DFT results

DFT-PBE run on BaSrZrSnO₆ (space group Pmmm, No. 47), 1:1 superlattice finished: average distance d_avg from Sr to the 12 nearest atoms = 2.939 angstrom